Crystal	Space group	Method	E_f [eV atom⁻¹]	observed
triclinic W₁₈O₅₃	P1̄, #2	r²SCAN	-2.3	-
hexagonal Y₃Co₈Ge	P6₃/mmc, #194	r²SCAN	-0.1	-
hexagonal Li₂Pd₃AuH₃	P6̄2m, #189	r²SCAN+rVV10	-0.1	-
orthorhombic In₂Se₃	Fddd, #70	r²SCAN+rVV10	-0.7	In2Se3 (phase not stated): formation enthalpy -82.2 kcal/mol (298 K, combustion calorimetry)
ScMo2N4	P63/mmc	r²SCAN	-0.9	-
monoclinic Rb₃Ni₂Se₄	C2, #5	r²SCAN	-0.8	-
tetragonal Li₄Be₃ZnSb₄	I4̄2m, #121	r²SCAN	-0.4	-
orthorhombic La₂CoNi	Amm2, #38	r²SCAN	-0.1	-